Calculated properties

Ag2Hg2NiF18 [P-3] / r2SCAN+rVV10 / shear modulus μ 9 GPa / Young's modulus 23 GPa